Calculated properties

adsorbate-free Mo(110), surface Mo atom (bonded to 10 Mo, and to Cl of the adsorbate; 0.1 Å above the adsorbate-free surface's top heavy atom; one of 7 alike) beside the adsorbed product of the step MoCl4* → MoCl3* + Cl* (earlier: MoCl5 dissociates at its bond to Cl), coverage 0.89 × 10¹⁴ cm⁻² / r²SCAN on r²SCAN+rVV10 geometries (remark: the product may have lower forms) / Mo Bader charge (ground state) 0.08 e / QTAIM charge of Mo in the presence of the core hole, including the hole's charge -0.34 e / peak-to-peak variation of the initial-state molybdenum 3d5/2 shift among like atoms 0.16 eV